r2SCAN meta-GGA run on trigonal lithium samarium copper phosphide LiSmCu₂P₂ [P-3m1, trigonal] finished: calculated density = 6.23 g/cm³, formation energy with respect to competing phases = -48 meV atom⁻¹, total density of states (TDOS) at E_F = 0.06 per eV per atom
DFT-LDA run on tetragonal IrOsThAsP [P4/nmm, tetragonal] finished: calculated density = 14.10 g/cm³, total density of states (TDOS) at E_F = 0.52 per eV per atom
r²SCAN+rVV10 run on hexagonal gold gallium oxide AuGaO₂ [P6₃/mmc, hexagonal] finished: calculated density = 10.42 g/cm³, formation energy with respect to competing phases = 3 meV atom⁻¹, E_coh = 4.51 eV/atom
r2SCAN meta-GGA run on LiAlW2O8 [C2/c] finished: calculated density = 7.09 g/cm³, E_coh = 6.22 eV/atom
GGA-PBE run on tetragonal Th-Zn compound Th₂Zn [I4/mcm, tetragonal] finished: calculated density = 10.84 g/cm³, formation energy with respect to competing phases = -8 meV atom⁻¹, E_coh = 4.71 eV/atom, total density of states (TDOS) at E_F = 1.12 per eV per atom
r2SCAN meta-GGA run on trigonal potassium aluminum titanium oxide KAl₃Ti₂O₉ [P-3, trigonal] finished: calculated density = 3.78 g/cm³, formation energy with respect to competing phases = 93 meV atom⁻¹, E_coh = 6.23 eV/atom
r2SCAN meta-GGA run on tetragonal thorium osmium silicide ThOsSi₃ [I4mm, tetragonal] finished: calculated density = 9.40 g/cm³, formation energy with respect to competing phases = -30 meV atom⁻¹, E_coh = 6.28 eV/atom, total density of states (TDOS) at E_F = 0.30 per eV per atom
r2SCAN meta-GGA run on hexagonal Cs-Li-Pt compound CsLi₃Pt₆ [P6/m, hexagonal] finished: calculated density = 11.45 g/cm³, formation energy with respect to competing phases = 214 meV atom⁻¹, E_coh = 4.27 eV/atom, total density of states (TDOS) at E_F = 0.41 per eV per atom
r²SCAN+rVV10 run on trigonal bismuth tin iodide BiSnI [P3m1, trigonal], no spin finished: calculated density = 6.10 g/cm³, E_coh = 2.60 eV/atom, total density of states (TDOS) at E_F = 0.01 per eV per atom
r2SCAN meta-GGA run on tetragonal CeSF (cerium fluorosulfide) [P4/nmm, tetragonal] finished: calculated density = 5.72 g/cm³, formation energy with respect to competing phases = -50 meV atom⁻¹, E_coh = 5.96 eV/atom; vs experimental value: density 5.67 g/cm³ (tetragonal PbFCl type, X-ray density)
r²SCAN+rVV10 run on orthorhombic Ba-La-Pt-Au compound BaLa₄Pt₄Au [Cmcm, orthorhombic] finished: calculated density = 10.56 g/cm³, formation energy with respect to competing phases = 33 meV atom⁻¹, E_coh = 5.85 eV/atom, total density of states (TDOS) at E_F = 0.71 per eV per atom
r²SCAN+rVV10 run on Rb2Cd2O3 [P21/c] finished: calculated density = 5.52 g/cm³, formation energy with respect to competing phases = 2 meV atom⁻¹, E_coh = 3.14 eV/atom